Simulation summary

With DFT-r2SCAN, we obtain for Sr$_2$Ni$_3$Ge$_5$ in #72 a Fermi-level DOS projected onto Sr 4d orbitals (per eV per Sr atom) of 0.27, a Fermi-level DOS projected onto Ni 3d orbitals (per eV per Ni atom) of 0.41, a Fermi-level DOS projected onto Ge 4s orbitals (per eV per Ge atom) of 0.040 and a Fermi-level DOS projected onto Ge 4p orbitals (per eV per Ge atom) of 0.27. Calculations on Ge2 Ir2 Tb1 in P4/nmm with DFT-r2SCAN yield a real permittivity ε′ at 633 nm of -1.1 and an imaginary permittivity ε″ at 633 nm of 16. Calculations on Ba$_3$Pd$_4$Zn$_7$ in #12 with DFT-r2SCAN yield an imaginary part of the dielectric constant due to interband transitions at 0.5 eV of 82, an imaginary part of the dielectric constant due to interband transitions at 0.75 eV of 51, an imaginary part of the dielectric constant due to interband transitions at 1 eV of 34, an imaginary part of the dielectric constant due to interband transitions at 1.25 eV of 26, an imaginary part of the dielectric constant due to interband transitions at 1.5 eV of 20 and an imaginary part of the dielectric constant due to interband transitions at 2 eV of 13. With r2SCAN+rVV10, we obtain for Hg$_2$Te$_2$Cl in #2 a per-atom electron population of the occupied Cl(3p) states of 5.7 and a DOS-weighted average of E − E$_{VBM}$ over occupied Cl 3p states of -2.79 eV.